Calculated properties

Q: What does r²SCAN give for tetragonal La$_2$RhAu$_3$Zn$_4$ (space group P$\bar{4}$m2)?
A: The reflectance trough wavelength is 510 nm and the minimum reflectance of the dip is 53 %.

Task: estimate the r²SCAN result for monoclinic RbPuO(PO$_4$) (space group C2/c).
Answer: plutonium site moment 3.45 μB

Task: estimate the r²SCAN result for VRh3 (space group Pmmn).
Answer: imaginary dielectric function ε$_2$ (interband only) at 3 eV 27 and imaginary dielectric function ε$_2$ (interband only) at 5 eV 7.1

Q: What does r²SCAN give for tetragonal Ir$_2$ZnAl (space group P4/mmm)?
A: The d$_{NN}$(Ir–Al) is 2.59 Å and the d$_{NN}$(Ir–Zn) is 2.59 Å.

Task: estimate the r²SCAN result for orthorhombic HfZr$_2$Ni$_4$Si$_4$ (space group Immm).
Answer: E$_{form}$ -0.88 eV atom⁻¹

Q: What does r²SCAN give for tetragonal Fe$_2$RhPt (space group P4/mmm)?
A: The average volume of iron atoms by Bader partitioning is 10.1 Å³, the average volume of rhodium atoms by Bader partitioning is 16.1 Å³ and the average volume of platinum atoms by Bader partitioning is 18.0 Å³.

Task: estimate the r²SCAN result for tetragonal La$_2$Rh$_4$AlGe$_3$ (space group P$\bar{4}$m2).
Answer: La 5d orbital occupancy per atom 2.1, centre of gravity of the occupied La 5d states with respect to the Fermi energy -2.67 eV, La 4f orbital occupancy per atom 0.2, centre of gravity of the occupied La 4f states with respect to the Fermi energy -1.92 eV, Rh 4d orbital occupancy per atom 8.4 and centre of gravity of the occupied Rh 4d states with respect to the Fermi energy -2.78 eV

Q: What does r²SCAN give for hexagonal Mg$_3$PdPt$_2$In$_3$ (space group P$\bar{6}$2m)?
A: The imaginary dielectric function ε$_2$ (interband only) at 0.5 eV is 69, the imaginary dielectric function ε$_2$ (interband only) at 0.75 eV is 45, the imaginary dielectric function ε$_2$ (interband only) at 1 eV is 45, the imaginary dielectric function ε$_2$ (interband only) at 1.25 eV is 44, the imaginary dielectric function ε$_2$ (interband only) at 1.5 eV is 29 and the imaginary dielectric function ε$_2$ (interband only) at 2 eV is 15.